Computed values

## Fe2PtPd3Ni2 [No. 47]
PET-OMat-S (machine-learned potential) results
compression modulus: 142 GPa